{"formula": "H-terminated Si(111) (one H per surface Si atom)", "case": "etch step H(g) → H (on the site's neighbour Si), with none of the surface's bonds parted (the first reaction of H• near the Ge-Si back bond of (*Si)GeH2(OH)), cell area 1.15 nm²", "xc": "r2SCAN+rVV10", "zero-point energy correction to the adsorption energy prior to reaction [eV]": 0.02, "ΔE_ZPE for forming the product from the separated reactants [eV]": 0.15}
{"formula": "bare a-InGaZnO4", "case": "reaction SiH2Cl2 → SiH2Cl* + Cl* (dissociative adsorption), cell area 1.16 nm²", "xc": "r2SCAN+rVV10", "remark": "one patch of a glass that a learned potential made", "ZPE correction to the pre-reaction adsorption energy [eV]": 0.04}
{"formula": "Ge(111), with one H on each top Ge atom", "case": "etch step (*Ge)GeI3 + I(g) → *Ge• + GeI4(g) (I• breaking the last Ge-Ge back bond), 1.25 nm² cell", "xc": "r2SCAN+rVV10", "remark": "without the halogen atom's spin-orbit coupling", "ZPE correction to the adsorption energy before reaction [eV]": 0.01}
{"formula": "amorphous Si3N4 with 4.3 NH2 and 4.3 NH per nm²", "case": "etch step (*N)2(*NH)Si(NH2) + HCl(g) → (*N)2(*NH)SiCl + NH3(g) (HCl replacing NH2), at the Si that starts bonded to N at 1.71, N at 1.71, N at 1.81 and N at 1.85 Å, whose 1.71 Å bond breaks, 1.16 nm² cell", "xc": "r2SCAN+rVV10", "remark": "a proton is already shared or passed in the adsorbed state; one patch of a glass that a learned potential made; one site of one small amorphous model; the surface is metastable, as it has a lower form", "zero-point energy correction to the adsorption energy prior to reaction [eV]": 0.16}
{"formula": "α-cristobalite SiO2(101) with 4.9 single silanols per nm²", "case": "reaction O-BMe2* + O3 → O-BMe(OOOMe)* (oxidant's insertion; following O-H* + BMe3 → O-BMe2* + CH4; the grafted B is bonded to one O of the surface), 1.63 nm² cell", "xc": "r2SCAN+rVV10", "ZPE correction to the adsorption energy of the unreacted adsorbed state [eV]": 0.02}
{"formula": "fluorinated β-Ga2O3(010), with 11.6 F per nm²", "case": "ligand transfer F* + BCl3 → Cl* + BFCl2, which hands Cl to a top Ga atom (originally bonded to 3 F and 2 O), 1.37 nm² cell", "xc": "r2SCAN+rVV10", "remark": "the surface is metastable, as it has a lower form", "ZPE correction to the adsorption energy before reaction [eV]": 0.04}
{"formula": "otherwise clean InN(11-20) surface", "case": "reaction NH3(g) + Cl* → NH2* + HCl(g) (exchange with a surface group; the molecule's H atom bonds to the surface group's Cl atom, and the rest of the molecule stays on the surface) at a surface In atom, neighbouring N site occupied by H, cell area 1.40 nm²", "xc": "r2SCAN+rVV10", "remark": "the reference surface relaxed to a lower form; the surface rearranged as it relaxed", "ZPE correction to the adsorption energy of the unreacted adsorbed state [eV]": 0.12, "change in zero-point energy from the separated reactants to the separated products [eV]": -0.09}